We ran vdW-DF3-opt2 on Al₂CSn (R-3m) (remark: doubtful: it includes the strain energy of another functional's geometry) and found that its ΔH_f is 0.0 eV/atom. We ran DFT-r2SCAN on CsNbCl6 (F-43m) and found that its ΔH_f is -1.8 eV/atom. We ran DFT-HSE06 on CaCl₅Mn (C2/c) (remark: doubtful: it includes the strain energy of another functional's geometry) and found that its ΔH_f is -1.7 eV/atom. When CdCuGaHgS₄ (I-4) is calculated with DFT-r2SCAN, the ΔH_f is -0.6 eV/atom. We ran DFT (LDA) on Cd₂O₈Ru₃ (C2/m) (remark: doubtful: it includes the strain energy of another functional's geometry) and found that its ΔH_f is -1.3 eV/atom. We ran DFT-HSE06 on AlCo₂Pd₂Ti₂Zn (P-4m2) (remark: doubtful: it includes the strain energy of another functional's geometry) and found that its ΔH_f is -0.5 eV/atom. When As₂C₂Te₃ (Pnma) is calculated with DFT (LDA) (remark: doubtful: it includes the strain energy of another functional's geometry), the ΔH_f is 1.2 eV/atom. When BIn₂Pd₆ (Fm-3m) is calculated with mBEEF, the ΔH_f is -0.6 eV/atom.